Calculations on a surface In atom (bonded to 3 P, and to Cl of the adsorbate; 0.5 Å below the adsorbate-free surface's top heavy atom) beside intact adsorbed SiMe3Cl on clean InP(110) slab (adsorbate coverage of 0.68 per nm²) with r2SCAN+rVV10 yield a shortest In-P bond distance of 2.52 Å, a longest In–P bond of 2.54 Å and an In–Cl(ads) bond length of 2.82 Å.